Q: What does harmonic transition-state theory on optB88-vdW//rev-vdW-DF2 give for the surface reaction CH3CH2OH(ads) → CH3CH2O(ads) + H(ads) on Ir(111) precovered with 1.9 ethylcyclopentadienyl groups per nm² (1.61 nm² cell) (remark: the same calculation in rev-vdW-DF2 missed its lab check on clean surfaces' barriers)?
A: The log10 of the forward rate constant in s⁻¹ at 200 °C is 5.0, the log10 of the forward rate constant in s⁻¹ at 300 °C is 6.1, the log10 of the forward rate constant in s⁻¹ at 400 °C is 6.9 and the log10 of the site-normalized backward rate constant in s⁻¹ at unit coverages, 300 °C is 8.6.

Q: What does harmonic transition-state theory on optB88-vdW//rev-vdW-DF2 give for the reaction Al(CH3)3* → Al(CH3)2* + CH3* on Ru(10-15) precovered with 1.8 acac per nm² (1.69 nm² cell, acac: acetylacetonate) (remark: the same calculation in rev-vdW-DF2 missed its lab check on clean surfaces' barriers; may be too fast, as any rise to the separated fragments isn't counted)?
A: The log10 of the forward rate constant in s⁻¹ at 200 °C is 12.6, the log10 of the forward rate constant in s⁻¹ at 300 °C is 12.6, the log10 of the forward rate constant in s⁻¹ at 400 °C is 12.6 and the log10 of the reactive sticking probability at 300 °C, assuming no blocking by the layer is 0.0.

Task: estimate the harmonic transition-state theory on r2SCAN+rVV10//rev-vdW-DF2 result for the reaction Rh(Me-amd)(CO)2* → Rh(CO)2* + Me-amd* on Rh(111) precovered with 1.9 Me-amd per nm² (1.57 nm² cell, Me-amd: N,N'-dimethylacetamidinate) (remark: the same calculation in rev-vdW-DF2 missed its lab check on clean surfaces' barriers; the saddle has no imaginary mode on a rigid slab; the saddle is mainly another motion than the bond's breaking; the slab's lower magnetic state isn't used; may be too fast, as any rise to the separated fragments isn't counted).
Answer: log10 of the forward rate constant in s⁻¹ at 200 °C 11.4, log10 of the forward rate constant in s⁻¹ at 300 °C 11.6, log10 of the forward rate constant in s⁻¹ at 400 °C 11.8 and log10 of the reactive sticking probability at 300 °C, assuming no blocking by the layer 0.0